Computed values

Within TASK, C₄H₈N₂S₂ in C2/c is found to have a calculated band gap Eg of 4.57 eV.
Within PBEsol, SnPb6Si in Amm2 is found to have a volumetric mass density of 10.35 g/cm³, an average nearest-neighbor distance ⟨dNN⟩ of 3.181 Å, a lattice parameter a of 3.529 Å, a b lattice parameter of 11.19 Å, a cell length c of 11.30 Å and an average Pb-site bond length (4 nearest neighbors) of 3.319 Å.
Within WC, ScIn₃S₆ in R3̄ (biaxially strained by +1% in the (101̄0) plane) is found to have a calculated Eg^dir of 0.939 eV.
Within rVV10, ZrCoSi in Pnma is found to have an electronic density of states near the Fermi level (within about 0.4 eV) of 0.714 states/eV per atom.
In the lab, Cd0.75Hg0.25Te (alloy, F-43m) shows an optical gap of 1.15 eV (film, electrodeposited as x = 0.72, annealed at 300 C with Hg loss, optical absorption). Cd₃HgTe₄ in Amm2 was studied in PBEsol, where its calculated band gap Eg equals 0.17 eV.
Within PBEsol, Pb₂LaTaO₆ in R3̄ is found to have a volume per atom of 15.3 Å3/atom.
Within CHGNet 0.3.0 (machine-learned potential), CrBi₄Te₇ in C2/m (biaxially strained by +0.8% in the (010) plane) is found to have a volume per atom of 33.2 Å3/atom.
Ca₂TiRh₃ in R3̄m was studied in LDA, where its electronic density of states near the Fermi level (within about 0.2 eV) equals 0.810 states/eV per atom.
ZnMoN₂ in P6̄m2 was studied in HISS, where its calculated band gap Eg equals 0.00 eV.
Within r2SCAN, Co₂Pd₃Pt₃ in Fmmm (remark: not the ground state) is found to have a volumetric mass density of 14.83 g/cm³, an average nearest-neighbor distance ⟨dNN⟩ of 2.709 Å, a lattice parameter a of 7.653 Å, a b lattice parameter of 7.670 Å, a cell length c of 7.802 Å and an average Co-site bond length (12 nearest neighbors) of 2.725 Å.
Within HSE06, CsCd₄Bi₃ in P4/mmm (-1.2% strain applied along the [110] axis) is found to have a calculated band gap Eg of 0.00 eV.
Ca2Ir4ZnSi3 in P-4m2 was studied in r²SCAN+rVV10, where its electronic density of states near the Fermi level (within about 0.2 eV) equals 0.300 states/eV per atom.